Calculated properties

We ran PBEsol on ScBAl2N4 (Pm, no. 6) and found that its formation energy is -1.28 eV/atom.
When Rb6FeNiO5 (Cm, no. 8) is calculated with PBE+U, the volume is 23.2 Å³/atom.